First-principles data

CrFeTe2 (Imm2, orthorhombic) was studied in PET-OMat-S (machine-learned potential), where its bulk modulus B0 equals 41 GPa.